First-principles data

| formula | case | functional | remark | result |
|---|---|---|---|---|
| polar o-phase (Pca21) Hf0.5Zr0.5O2 (001) film with 8 layers of metal ions and vacuum on both sides | polar axis c, Hf and Zr in alternate planes, in-plane lattice relaxed, with areas as cut, bare, faces named by its polarization as cut | r²SCAN+rVV10 | not checked against measurements; the film left that phase as it relaxed, and what it became depends on the search | mean cation Bader charge in cation layer 1 (counted from the polarization's positive face) 2.61 e; mean cation Bader charge in cation layer 2 (counted from the polarization's positive face) 2.64 e; mean cation Bader charge in cation layer 3 (counted from the polarization's positive face) 2.65 e; mean cation Bader charge in cation layer 4 (counted from the polarization's positive face) 2.65 e; mean cation Bader charge in cation layer 5 (counted from the polarization's positive face) 2.65 e; mean cation Bader charge in cation layer 6 (counted from the polarization's positive face) 2.65 e |
| a free-standing (110) film of 8 cation layers cut from polar orthorhombic (Pca21) HfO2 | polar axis c, bare | r²SCAN+rVV10 | not checked against measurements | mean cation Bader charge in cation layer 1 (counted from the surface, mean of both faces) 2.58 e; mean cation Bader charge in cation layer 2 (counted from the surface, mean of both faces) 2.65 e; mean cation Bader charge in cation layer 3 (counted from the surface, mean of both faces) 2.66 e; mean cation Bader charge in cation layer 4 (counted from the surface, mean of both faces) 2.66 e |
| free-standing ZrO2 slab (parent phase: monoclinic P21/c, orientation: (001), cation layers: 6) | with 2 × (O replaced by 2 F) on each face per 27 Å² cell | r²SCAN+rVV10 | not checked against measurements | mean cation Bader charge in cation layer 1 (counted from the surface, mean of both faces) 2.77 e; mean cation Bader charge in cation layer 2 (counted from the surface, mean of both faces) 2.67 e; mean cation Bader charge in cation layer 3 (counted from the surface, mean of both faces) 2.67 e |